Calculated properties

formula  system  functional  remark  s-like net spin within the atom's PAW radius [electrons]  atomic p spin population (PAW sphere) [electrons]  atomic d spin population ρ_d within the PAW radius [electrons]
InGaZnO₄ quenched into the amorphous state at 270 K ps⁻¹  Ga atom (neighbours O at 1.86, 1.86, 1.88, 2.09 and 2.14 Å; nearest metal Ga at 3.22 Å; 6.81 Å from the defect) at an O vacancy holding one H (charge 0; as H on metal; the missing O was bonded to 1 In and 2 Ga; nearest metals Ga at 1.7 Å, Ga at 1.7 Å, Zn at 2.9 Å, In at 3.4 Å and Zn at 3.5 Å)  HSE06 on r²SCAN geometries  a learned potential made the glass; this form is never the stable one in HSE06  0.003  0.003  0.001